DFT results

Calculations on an unsupported 6-cation-layer ZrO2 (001) slab cleaved from the tetragonal P42/nmc phase (Miller indices referred to a 3.6 × 3.6 × 5.2 Å cell, NH substituted for O, 1 per 26 Å² surface cell on each side) with r²SCAN+rVV10 (remark: not checked against measurements) yield a vertical distance from cation layer 1 to cation layer 2, counted from the surface and averaged over the upper and lower faces of 2.616 angstrom, a vertical distance from cation layer 2 to cation layer 3, counted from the surface and averaged over the upper and lower faces of 2.620 angstrom and a vertical distance from cation layer 3 to cation layer 4, counted from the surface and averaged over the upper and lower faces of 2.614 angstrom.
Calculations on the polar dissociation of an isolated Bi(OH)3 molecule to Bi(OH)2⁺ and OH⁻ by electron impact with B2GP-PLYP-D3(BJ)//ωB97X-D3(BJ) (remark: not checked against measurements) yield a thermodynamic threshold (T = 0 K) of 9.08 eV.
With GGA-PBEsol, we obtain for Si-doped tetragonal HfO2 (P42/nmc, 12.5% cation substitution) with dopants sequentially filling adjacent cation planes perpendicular to the a axis of the polar phase (unstrained Hf28Si4O64 supercell) (remark: the same calculation in r2SCAN+rVV10 missed its lab check; the tetragonal cell is distorted, and is tetragonal only on average) a total energy difference with respect to the polar Pca2_1 polymorph of -15.4 meV per formula unit.
With ωB97M-V/SMD//B3LYP-D4, we obtain for the SiGe cluster model GeH2(SiH3)-OH in the intermediate state of its Ge–O bond-breaking reaction with HCl in water (3 further explicit waters, etchant at 1 mol/L, its parts already together, associative path; at this point: adduct) a Wiberg bond index (WBI) for the Ge-O bond to the departing group of 0.23, an IAO charge on the central Ge atom of 0.48 e, a leaving O atom charge (IAO) of -0.74 e and a Wiberg bond order (WBO) of the new germanium–chlorine bond of 0.57.
With rev-vdW-DF2, we obtain for an ordered monolayer of the alcohol C10H5F17O (R-OH → RO* + H*, R = 1H,1H,2H,2H-perfluorodecyl, H* on a surface anion) on clean (0001) facet of α-phase Al2O3 (coverage 2.04 molecules nm⁻², 2 per surface cell) (remark: this kind of calculation missed its lab check; such tilts were far too large; a surface atom has sunk, which raises the work function, and another form may be as low) a mean polar angle of the tail axes w.r.t. the surface normal of 55.5 degrees.
Calculations on Cu on B's site in cubic BAs [F-43m] (charge -2, no free-carrier scattering) with r²SCAN + T-matrix and Boltzmann transport (remark: this method missed its lab check on dopants that give free carriers) yield a threshold defect concentration (10% decrease in lattice thermal conductivity κ_lat, 300 K) of 4.7e+17 per cm³ and a threshold defect concentration (50% decrease in lattice thermal conductivity κ_lat, 300 K) of 5.2e+18 per cm³.
Calculations on an O atom (bonded to 3 In and 1 Zn at 1.89 to 2.19 Å) in a-InGaZnO (In:Ga:Zn = 2:1:1) (defect-free, melt-quenched sample 7) with LAK on r²SCAN geometries (remark: such values missed their lab check; a learned potential made the glass) yield a ¹⁷O NMR quadrupolar coupling parameter C_Q of 1.47 MHz.
Calculations on a rearranged form of bare β-Ga2O3(010), after adsorbing 5.1 HCl per nm² (1.37 nm² cell) with r²SCAN+rVV10 (remark: a rebuilt layer, which a real surface needn't reach; from a provisional projection) yield an initial-state average ICOHP of the back bonds to Ga left unbroken, for surface O that gains 1 added H neighbours of -5.88 eV and a bond-averaged ICOHP for intact back bonds from surface O with 1 added H to neighboring Ga, after modification of -5.49 eV.
With PBEsol on rescaled r²SCAN geometries, we obtain for a free-standing 1.2 nm thick (100) film of Al [Fm-3m] (6 atomic layers, 300 K, current along [011]) (remark: not checked against measurements) a ballistic conductance per width G/W at -0.2 eV relative to the Fermi level of 20.4 G₀/nm, a ballistic conductance per width G/W at -0.1 eV relative to the Fermi level of 21.2 G₀/nm, a ballistic conductance per width G/W at +0.1 eV relative to the Fermi level of 22.6 G₀/nm and a ballistic conductance per width G/W at +0.2 eV relative to the Fermi level of 22.9 G₀/nm.
With harmonic transition-state theory on RPBE//rev-vdW-DF2, we obtain for the reaction CH2CO* + O* → CHCO* + OH* on Ru(10-11) a 200 °C forward rate constant per site at unit coverages, log10(k/s⁻¹) of 0.0, a 300 °C forward rate constant per site at unit coverages, log10(k/s⁻¹) of 2.4, a 400 °C forward rate constant per site at unit coverages, log10(k/s⁻¹) of 4.1 and a lg(k_rev/s⁻¹) at 300 °C, site-normalised, unit coverages of 5.5.
Calculations on the isolated neutral Ni–Sb diatomic system (lowest-lying state found, measured from the free-atom dissociation limit) with scalar-relativistic r²SCAN (remark: not checked against measurements) yield a V(r = 0.3 Å) of 8858.7 eV, a V(r = 0.35 Å) of 5959.6 eV, a V(r = 0.4 Å) of 4166.0 eV, a V(r = 0.45 Å) of 2994.5 eV, a V(r = 0.5 Å) of 2138.5 eV and a V(r = 0.6 Å) of 1139.3 eV.
Calculations on a Zn atom (neighbours O at 1.89, 1.98, 1.99 and 2.04 Å; nearest metal Zn at 2.90 Å; 3.47 Å from the defect) at interstitial H (charge 0; as H on metal; nearest metals Zn at 1.7 Å, Zn at 1.8 Å, Zn at 3.1 Å, Zn at 3.3 Å and Ga at 3.3 Å) in amorphous GaZnO_x (Ga/Zn = 1/5) with HSE06 on r²SCAN geometries (remark: a learned potential made the glass; the structure isn't a minimum in HSE06; the isotropic part lacks core polarization; this form is never the stable one in HSE06) yield an isotropic ⁶⁷Zn hyperfine coupling constant of -10.1 MHz, a ⁶⁷Zn hyperfine coupling A_xx (smallest-magnitude principal value) of -8.1 MHz, an intermediate-magnitude principal component of the zinc-67 hyperfine interaction of -10.7 MHz and a largest-magnitude ⁶⁷Zn A-tensor principal component of -11.5 MHz.
Calculations on the band of the Hf-Cl stretch of Cl bonded to Hf (the lower in wavenumber of 2 such; 2 modes per cell) at the reacting site after the step HfCl4 → HfCl3* + Cl* on bare GaAs(110) (lateral cell size 1.4 nm²) with r²SCAN+rVV10 (remark: the product may have lower forms) yield an average length of the bonds undergoing the stretching vibration of 2.325 angstrom and a bond-parallel Cartesian force constant k_∥ between the two bonded atoms of 14.0 eV/Å².
With r²SCAN+rVV10, we obtain for EtOH adsorbed on bare Cu2O(111) (coverage 0.81 per nm², intact) an E_ad (negative values indicate attraction to the surface) of -1.32 eV.
With RPBE//r²SCAN+rVV10, we obtain for the reaction H* + H* → H2(g) (recombinative desorption) at the two atoms of one dimer (Si-H and Si-H) on H-terminated Si0.75Ge0.25(001)-(2×1) (2.41 nm² slab cell) (remark: not checked against measurements; one random arrangement of the alloy) a ΔE_rxn (separated products) of 1.80 eV, a ΔE_r to the adsorbed product state, prior to desorption of 1.82 eV and a product desorption energy of -0.02 eV.
Calculations on zinc- and silicon-codoped wurtzite AlN, with 8.33% and 8.33% of cation sites occupied, respectively (fully relaxed, single Al40Zn4Si4N48 SQS) with r²SCAN+rVV10 yield an ECN(Al) of 3.9, a d_mean(Al), bond length of 1.884 angstrom, an ECN(Zn) of 4.0, a d_mean(Zn), bond length of 2.011 angstrom, an ECN(Si) of 3.9 and a d_mean(Si), bond length of 1.779 angstrom.
With a collision-limit estimate on PBE0-D3(BJ) with Lindemann falloff, we obtain for the gas-phase reaction Al(CH3CH(CH2)CH3)F2 → AlF2 + CH3CH(CH2)CH3 (remark: not checked against measurements) a log10 of the upper limit to the rate constant in s⁻¹ at 300 °C in 100 Pa of N2 of -9.9.
Calculations on an Ag_Si center in β-Si3N4 (spin-polarized, total moment 1 μB at charge state -2 and 0 μB at charge state -3) with r²SCAN (remark: such barriers missed their lab check, and real ones can be far lower) yield an electron capture barrier E_b (classical, CCD, initial charge state q = -2) of 1.69 eV, a Marcus barrier for electron capture in charge state -2 of 1.07 eV and a hole capture barrier from Marcus theory (initial charge state -3) of 1.73 eV.
Calculations on the etch step (*Ge)(*GeH)2GeH + H2O(g) → (*GeH)2GeH(OH) + *GeH (H2O breaking the Ge-Ge back bond) on Ge(110):H (1 H per top Ge) (periodic slab with a lateral area of 1.36 nm²) with RPBE//r²SCAN+rVV10 (remark: r2SCAN+rVV10 missed its lab check on barriers; a higher saddle may lie on the way; the saddle covers only a later part of the step; the saddle covers only part of the step) yield an activation energy of the reverse reaction of 0.68 eV.
Calculations on the pre-reactive complex in the gas-phase reaction of IrF6 with HN(CH3)2 forming Ir(N(CH3)2)F5 and HF (quartet electronic state) with ωB97X-D3(BJ) yield a H-F internuclear distance for the bond formed in going from reactants to products of 1.54 angstrom and a Mayer bond order for the hydrogen–fluorine bond established in the course of the reaction of 0.17.
With GGA-PBEsol, we obtain for a pseudomorphic Cu overlayer on clean cubic TaN(100) (remark: the same calculation in r2SCAN+rVV10 missed its lab check on wetting; depends on the slab's thickness, as the crystal is unstable; a layer relaxed to another structure in this method; a soft, vacancy-free slab, unlike the real crystal; the slab's layers can slide, which moves energies by 0.2 eV) a film growth energy per atom for ML 1 with unstrained bulk metal as the reference (negative sign = wetting) of 0.90 eV, a first-monolayer wetting energy per unit area relative to the bulk metal (negative = wetting) of 1.49 J/m2 and a cohesive energy per atom of the first monolayer on the substrate, including film–substrate bonding, vs. free atoms (positive = bound) of 3.18 eV.
With transition-state theory with Eckart tunneling on ωB97M-V//ωB97X-D3(BJ), we obtain for the gas-phase reaction WF6 + SiH(NH2)3 → WHF5 + SiF(NH2)3 (second reactant: a molecular model of a hydride on nitride; surface modeled: silicon nitride) (remark: not checked against measurements; part of the path wasn't followed, so the barrier may be higher) a base-10 logarithm of the limiting high-pressure rate constant k_∞ in cm³ molecule⁻¹ s⁻¹ at 100 °C of -22.2, a base-10 logarithm of the limiting high-pressure rate constant k_∞ in cm³ molecule⁻¹ s⁻¹ at 200 °C of -20.6, a base-10 logarithm of the limiting high-pressure rate constant k_∞ in cm³ molecule⁻¹ s⁻¹ at 300 °C of -19.6 and a base-10 logarithm of the limiting high-pressure rate constant k_∞ in cm³ molecule⁻¹ s⁻¹ at 400 °C of -18.9.
With HSE, we obtain for interstitial Fe in wurtzite GaN [P63mc] (charge +1, spin 3/2, about C3v symmetry, nucleus: Fe with 3 N at 2.11 Å and 6 Ga at 2.29 to 2.53 Å, part of the defect and with the most spin) a spin-up minus spin-down electron count in the atom's Voronoi cell of 2.775 electrons, a s-orbital spin population in the atom's PAW sphere of 0.014 electrons, a site-projected net spin of p character (PAW sphere) of 0.025 electrons and a N_d↑ − N_d↓ in the atom's PAW sphere of 2.692 electrons.
With optB88-vdW//rev-vdW-DF2, we obtain for CH3CHCH2 on the (0001) surface of cobalt (remark: the same calculation in rev-vdW-DF2 missed its lab check on binding energies) a harmonic-oscillator adsorption free energy at 10 Pa, 200 °C of 0.22 eV, a harmonic-oscillator adsorption free energy at 10 Pa, 300 °C of 0.49 eV and a harmonic-oscillator adsorption free energy at 10 Pa, 400 °C of 0.75 eV.
Calculations on the (C_O–V_O) defect complex in polar orthorhombic HfO2 [Pca21] (charge -1, spin 1/2, on the O site with 3 Hf at a mean 2.10 Å and the O site with 4 Hf at a mean 2.18 Å, about C1 symmetry, nucleus: O with 3 Hf at 2.03 to 2.15 Å, 3.24 Å from the atom with the most spin) with r²SCAN on HSE06 geometries (remark: this charge is never the stable one; the electron may be partly the host's own) yield an electric quadrupole interaction constant eQV_zz/h of O-17 of 1.40 MHz and a spin-up minus spin-down electron count in the atom's Voronoi cell of 0.047 electrons.
Calculations on monoclinic P21/c ZrO2 doped with 6.25% Ce on the cation sites (lattice-matched to the polar phase's (001) plane under +3% biaxial strain, own minimum-energy orientation, cation disorder from a single Zr30Ce2O64 SQS) with GGA-PBEsol (remark: not checked against measurements) yield a mean static dielectric constant at fixed strain of 21.8, an out-of-plane static dielectric constant at constant strain, long and twofold axes lying in the film plane of 24.0, a mean electronic dielectric constant of 5.42, a lowest principal low-frequency permittivity at constant strain, electronic plus ionic of 18.7, an intermediate principal static dielectric constant at constant strain of 22.7 and a largest eigenvalue of the static dielectric tensor at fixed strain of 24.0.
Calculations on NH adsorbed on the Mo/N-terminated (001) surface of β-Mo2N with r²SCAN+rVV10//rev-vdW-DF2 (remark: the same calculation in rev-vdW-DF2 missed its lab check) yield a ΔE_form (ref. NH3(g) and H2(g)) of -0.77 eV.
Calculations on the transition state for diffusion of H into the Rh(111) surface (the most weakly bound atom of an adsorbed layer of 14.2 H atoms/nm² (8 per cell), with the others left on the surface, between its most stable site on the surface and that up to 2.15 Å deep) with rev-vdW-DF2 yield a largest H-induced displacement of a host atom (all H atoms in the cell combined) of 0.12 angstrom and an energy needed to deform the host lattice to accommodate all H atoms in the cell of 0.27 eV.
Calculations on the [001]-oriented step edge on the (110) face of W [Im-3m] (unreconstructed monolayer-high step modeled by a (310) vicinal slab with 4.5 Å terraces, at the W site having 8 neighbors within a radius of 3.28 Å) with GGA-PBEsol yield an atomic shift from the bulk-truncated position perpendicular to the vicinal plane (positive toward the vacuum) of -0.20 angstrom, an average bond length change relative to bulk of -3.0 % and a centre of the occupied d band (ε_d − E_F) of -2.28 eV.
Calculations on the (P_Ge–V_Si) defect complex in zinc blende Si0.5Ge0.5 (an ordered alloy, charge -1, spin 1, about C3v symmetry, nucleus: Ge with 3 Si at 2.41 to 2.43 Å, with the most spin, mean of 3 alike) with r²SCAN on HSE06 geometries (remark: the ground state is unsure; the isotropic part lacks core polarization) yield a ⁷³Ge isotropic HF parameter a of -108 MHz and an anisotropic ⁷³Ge hyperfine coupling constant b (A∥ = a + 2b) of -6.31 MHz.
Calculations on the reaction Mg(C5H5)2(g) + NH2* → NH(MgC5H5)* + C5H6(g) (exchange with a surface group; the two bonds swap partners) at a surface Al atom on H-terminated AlN(0001) apart from the reaction site (H coverage of 3/4 monolayer, adjacent Al-H group, surface supercell of 1.00 nm²) with HSE06-D3(BJ)//r²SCAN+rVV10 (remark: not checked against measurements; the surface rearranged as it relaxed) yield an adsorption energy of the reactant before it reacts (negative values mean binding) of -1.39 eV, a reaction energy from separated reactants to separated products of -0.16 eV, an energy of the adsorbed products relative to the separated reactants, before desorption of -0.85 eV and a product desorption energy of 0.69 eV.
With HSE, we obtain for an O vacancy with added 2 F near the interface of amorphous SiO2 on amorphous InGaZnO4 (5.6 Å into the amorphous SiO2 from interface 1) (remark: one site in one model; the defect moves or rebonds away from this site; includes a wider rearrangement of the stack; not checked against measurements) an E_bind (>0 if bound) with respect to 2 separate F_i at 3.8 Å inside a-SiO2, E_F at the a-InGaZnO4 valence-band maximum of 1.43 eV.